Simulation summary

Calculations on a single N-for-O substitution in an amorphous InGaZnO4 model obtained by cooling at 270 K ps⁻¹ (at an O site originally bonded to Ga at 1.87 Å, Zn at 2.03 Å, Zn at 2.05 Å, In at 2.26 Å) with HISS (remark: a learned potential made the glass; not checked against measurements, and a related check on crystals missed; one site in one model) yield a transition level (-/+) below E_c of 1.62 eV and a transition level (-/+) above E_v of 1.80 eV.